Σ9 (221)/[11̄0] symmetric tilt grain boundary in face-centred cubic Cu, loaded normal to the GB at 0 K, lateral dimensions fixed, 80-site bicrystal, minimum width 5.1 Å, GB spacing 12 Å, 450 eV cutoff, strain relative to the clean bicrystal length, tension positive by RPBE (remark: not fully relaxed) => normal stress (at 18% strain) 8.2 GPa, normal stress (at 21% strain) 8.1 GPa